DFT results

We ran r²SCAN on a (111) slab of CrMoO4 in Cmm2, no. 35 (a half layer of Cr termination above O and MoO) and found that its occupied surface-state level above the bulk VBM is 0.65 eV and its direction-averaged surface stress (tensile positive) is -0.8 N/m.